monoclinic ordered Zr1.5Ti0.5GeO6 in C2, #5
functional: r2SCAN
electronic contribution to the dielectric constant from r2SCAN: 4.88

Li4MnRh6P6 in Im-3m
functional: a learned potential, quasi-harmonic to first order, on a structure that the potential relaxed and DFT didn't
linear thermal expansion coefficient αc at room temperature calculated with a machine learning interatomic potential: 9.8 ppm/°C

orthorhombic ordered Mg0.5Hg0.25Cd0.25 in Pmm2, #25
functional: phonons alone in PBEsol, at 300 K
electronic mean free path ℓ at room temperature: 15.9 nm

triclinic CaNaIBr2 in P-1, #2
functional: r2SCAN+rVV10
ρ_calc: 3.52 g/cm³
ΔE vs. competing phases: 17 meV per atom
cohesive energy (E_coh): 3.50 eV per atom